Simulation summary

DFT (r2SCAN) gives ZrTi₃Pd₄In₂Sb₂ [C2] a hole mass (harmonic mean over directions) of 0.861 m_e.

DFT (PBEsol) predicts that CdZnS2 [P4/mmm] has a density of states within about 0.2 eV of the Fermi level of 0.212 states/eV per atom, a mean Fermi velocity of 3.383 10⁵ m/s, a shear modulus (Hill average) of 40.93 GPa, a Young's modulus (Hill average) of 106.7 GPa, an elastic constant C11 of 145.3 GPa and an elastic constant C12 of 63.31 GPa.

SG4 gives Cs₄TlSb₃ [Pmm2] (remark: doubtful: it includes the strain energy of another functional's geometry) a formation energy of -0.32 eV per atom.

DFT (PBEsol) predicts that ordered Zr₅Mo₀.₅W₀.₅ [P1̄] has a calculated band gap of 0.00 eV.

BEEF-vdW gives Sn2Pb2SSeTe2 [R3m] (remark: doubtful: it includes the strain energy of another functional's geometry) a formation energy of -0.40 eV per atom.

DFT (r2SCAN) gives ZrTaSnSe₆ [Cm] (on the lattice of ZrTaSnS6) a density of states within about 0.2 eV of the Fermi level of 0.214 states/eV per atom.

hybrid DFT (HSE06) predicts that Pt₃Co₃Ni₄ [P3m1] has a magnetic moment of 1.00 μB per atom.

HISS predicts that MgPt4Ag [F-43m] has a calculated band gap of 0.00 eV.

SevenNet-l3i5 (machine-learned potential) gives AgTlRuF6 [F-43m] (remark: without LO-TO splitting) a highest zone-center phonon of 519 cm⁻¹.

DFT (PBEsol) gives MnPt₃Ni₁₂ [P4/mmm] a bulk modulus of 224 GPa.

DFT (LDA) predicts that C₂₀H₁₆Br₂ [P1̄] (-0.75% biaxial strain in the (001) plane) has a calculated smallest direct gap of 3.353 eV.

DFT (PBEsol) gives MnW₅ [Cmmm] (spins alternating (010) planes) a magnetic moment of 0.00 μB per atom.